1. ScHfAg (No. 62), (001)-oriented surface, 12.1 Å film: r2SCAN+D3(BJ)-ATM calculated band-gap energy 0.0 eV
2. ordered Ga₀.₇₅Al₀.₂₅As₀.₇₅Sb₀.₂₅ (No. 160): mBEEF (remark: doubtful: the gap is so narrow that the bands may be inverted) direction-averaged hole mass m_h (harmonic mean) 0.114 m0
3. Ca₂Zn₃ (No. 71), (100)-oriented surface, 4.4 Å film: HSEsol (remark: doubtful: it includes the strain energy of another functional's geometry) surface energy 0.9 J/m^2
4. Ga4NPAs2 (Pmm2), Sb substituting for N, 1 in 4: MGGAC (remark: doubtful: the average over energy may be far from the value at the Fermi level itself, and can even change the other way) N(E) within ~0.4 eV of E_F 0.011 states/eV per atom
5. Ba₅Cr₅O₁₄ (No. 164), S substituting for O (S_O) (2-fold site), 1 in 14: r²SCAN (remark: not the ground state) calculated occupied-unoccupied gap 0.000 eV
6. Ir₂NiO₆ (No. 136), (100)-oriented surface, 4.4 Å film: r²SCAN net magnetic moment μ 0.4 μB/atom
7. Ca6Sn2O (P-3m1), (10-11) surface, 12.3 Å film: LDA (remark: doubtful: it includes the strain energy of another functional's geometry) surface energy 0.9 J/m^2
8. Co₃Ni₂Ag (No. 187): HSE06 net magnetic moment μ 1.2 μB/atom
9. chalcopyrite CuBS₂, Pb substituting for Cu (Pb_Cu), 10% Pb: DD-r2SCANH (remark: doubtful) net spin magnetisation per cell 0.250 μ_B, largest single-site spin moment (m_max) 0.030 μ_B
10. AuInSb (No. 216), (110)-oriented surface, 11.8 Å film: r2SCAN+SOC (remark: doubtful: it includes the strain energy of another functional's geometry) surface energy 0.4 J/m^2
11. Sr₂Zn₃Ga₅ (No. 115), neutral Zn vacancy (V_Zn) (5-fold site), 30-atom cell: r2SCAN+D3(BJ)-ATM N(E) within ~0.4 eV of E_F 0.352 states/eV per atom
12. Ni₂SbTe₃ (No. 164), Ga substituting for Ni (Ga_Ni) (next to 6 Te), 1 in 12: r²SCAN lattice constant a 7.794 angstrom, lattice parameter c 5.310 angstrom, average distance from the dopant site to its 6 nearest neighbors 2.812 angstrom, relative change in volume per atom 2.056 %
13. ordered In₀.₅Ga₀.₅Te₀.₂₅Se₀.₅S₀.₂₅ (No. 6): r²SCAN average electron effective mass 0.20 m0
14. ordered Hf₀.₅Zr₀.₅N (No. 187), (112̄0)-oriented surface, 9.4 Å film: optB88-vdW work function φ 3.9 eV
15. Bi₃Sb₃S₂Te₇ (No. 1): optB86b-vdW calculated minimum direct band gap 0.753 eV
16. CaLa₂Ru (No. 12), neutral Ru-on-La antisite defect (Ru_La) (3-fold site), 24-atom cell: HSE06 N(E) within ~0.4 eV of E_F 0.654 states/eV per atom
17. Hf₃S₄Se₂ (No. 157), neutral S interstitial (Sᵢ), 27-atom cell: r2SCAN+D3(BJ) largest displacement magnitude among host-lattice atoms 0.993 angstrom
18. MoCoP (No. 62), neutral Mo vacancy (V_Mo), 24-atom cell, from the pure elements: MACE-MPA-0 (machine-learned potential) E_form 1.3 eV
19. Ti₂VC₂ (No. 12), (001)-oriented surface, 11.0 Å film: HSE06 work function φ 2.6 eV
20. La₃CoBi (No. 140), Sn substituting for Bi (Sn_Bi), 1 in 6: r²SCAN N(E) within ~0.4 eV of E_F 0.628 states/eV per atom
21. ordered In₀.₂₅Ga₀.₇₅P₀.₂₅As₀.₇₅ (No. 160), (112̄0)-oriented surface, 4.0 Å film: HSE06 E_vac − E_VBM 5.7 eV
22. double perovskite CaHe₂ZrF₆: PBEsol softest optical mode frequency at q = 0 (negative if unstable) 50.85 cm⁻¹
23. ordered Mg₀.₅Cd₀.₅S₀.₅Se₀.₅ (No. 31): r2SCAN+D3(BJ) V/N 25 A^3/atom
24. perovskite ScVO₃, (001)-oriented surface, 7.5 Å film: r²SCAN largest single-site spin moment (m_max) 1.619 μ_B
25. SrPdAgAs₂ (No. 129), (100)-oriented surface, 6.6 Å film: PET-OMat-S (machine-learned potential) surface energy 0.7 J/m^2
26. Zr5Pt (Cmmm): PET-OMat-S (machine-learned potential) Voigt–Reuss–Hill shear modulus 19.64 GPa, Hill Young's modulus E_H 55.18 GPa, highest phonon frequency at q = 0 for the cell used in the calculation 205.6 cm⁻¹, Hill-averaged Poisson ratio 0.405, longitudinal wave velocity of the polycrystalline aggregate 3.816 km s⁻¹, polycrystalline transverse sound velocity 1.526 km s⁻¹
27. Ge8S3Te5 (Pm): HSE06 calculated largest eigenvalue gap in the neighborhood of the Fermi level 0.255 eV, calculated occupied-unoccupied gap 0.255 eV
28. Hf₃Ge₂ (No. 127), Rh substituting for Ge (Rh_Ge), 1 in 12: HSEsol N(E) within ~0.4 eV of E_F 0.526 states/eV per atom
29. Bi2STeI2, Se substituting for I (site 2 of 2) in a sheet, 1 in 12: r²SCAN ΔE_sub 1.4 eV
30. Mo₄GaTe₄S₄ (No. 119), Se substituting for S (Se_S), 1 in 8: HSE06 N(E) within ~0.4 eV of E_F 0.034 states/eV per atom, spin polarization around the Fermi energy -43.49 %, net spin magnetisation per cell 2 μ_B, largest single-site spin moment (m_max) 0.225 μ_B
31. MgAu6Ag (P-6m2), Li substituting for Au (site 2 of 2), 1 in 18: sX-LDA N(E) within ~0.4 eV of E_F 0.221 states/eV per atom
32. SrCaNCl (R3m), (11-20) surface, 11.2 Å film: HSE06 avg. NN distance r_NN 2.478 angstrom, film thickness t from the outermost nuclear positions 9.852 angstrom, separation of the closest pair of atoms 2.252 angstrom